Computed values

| crystal | space group | theory | formation enthalpy [eV atom⁻¹] |
|---|---|---|---|
| Nb2ZrTaW4Si4 | Amm2 | DFT (r2SCAN) | -0.39 |
| Pb<sub>2</sub>NaLiCl<sub>6</sub> | R3, no. 146 | DFT-PBEsol | -1.43 |
| Cd2Pb2SeTe3 | Amm2 | DFT-PBEsol | -0.24 |
| Ga<sub>2</sub>CdPtBa | I-4m2, no. 119 | DFT (r2SCAN) | -0.55 |